{"formula": "B3Al2Sb5", "sg": "C2", "xc": "r2SCAN", "average nearest-neighbor distance at the 4-coordinate B site [angstrom]": 2.325}
{"formula": "Ga2BAs2Sb", "sg": "Cm, No. 8", "xc": "PBE", "average nearest-neighbor distance at the 4-coordinate B site [angstrom]": 2.229}
{"formula": "GaB2Sb3", "sg": "Cc, No. 9", "xc": "PBEsol", "average nearest-neighbor distance at the 4-coordinate B site [angstrom]": 2.302}
{"formula": "B4PAsSb2", "sg": "Pm, No. 6", "xc": "PBE", "average nearest-neighbor distance at the 4-coordinate B site [angstrom]": 2.162}